First-principles data

Calculations on Ba₂Zn₄GaSn₃ (No. 115) with r2SCAN yield an average Ba Bader charge of 1.24 e, an average Zn Bader charge of -0.11 e, an average Ga Bader charge of -0.30 e and an average Sn Bader charge of -0.57 e. With r2SCAN, we obtain for CaCu₂F₁₁ (No. 140) an average Ca Bader charge of 1.75 e, an average Cu Bader charge of 1.79 e and an average F Bader charge of -0.48 e. Calculations on BaTaSbO₆ (No. 163) with r2SCAN yield an average Ba Bader charge of 1.72 e, an average Ta Bader charge of 3.01 e, an average Sb Bader charge of 3.06 e and an average O Bader charge of -1.30 e. Calculations on Sr6Si2O (P21/c) with r2SCAN yield an average Sr Bader charge of 1.25 e, an average Si Bader charge of -2.53 e and an average O Bader charge of -1.57 e. Calculations on Ta₅Nb₂W₅ (No. 12) with r2SCAN yield an average Ta Bader charge of 0.43 e, an average Nb Bader charge of 0.46 e and an average W Bader charge of -0.61 e. Calculations on Zr2InS (R3m) with r2SCAN yield an average Zr Bader charge of 1.31 e, an average In Bader charge of -0.89 e and an average S Bader charge of -1.72 e. Calculations on CaCr2P2 (I4/mmm) with r2SCAN yield an average Ca Bader charge of 1.46 e, an average Cr Bader charge of 0.75 e and an average P Bader charge of -1.48 e. With r2SCAN, we obtain for Mn₂IrS₄ (No. 91) an average Mn Bader charge of 1.27 e, an average Ir Bader charge of 0.64 e and an average S Bader charge of -0.80 e.